Computed values

Formula	Space group	Case	Theory	Remark	Isotropic ⁸⁷Sr hyperfine coupling a [MHz]	Axial ⁸⁷Sr hyperfine coupling b (A∥ = a + 2b) [MHz]
tetragonal SrTiO3	I4/mcm	Zn on Ti's site, charge -1, spin 1/2, about C1 symmetry, nucleus: Sr with 12 O at 2.51 to 2.97 Å, 2.51 Å from the atom with the most spin	PBEsol on HSE06 geometries	this charge is never the stable one; some of the distortion may be the host's own; the isotropic part lacks core polarization	2.80	-0.27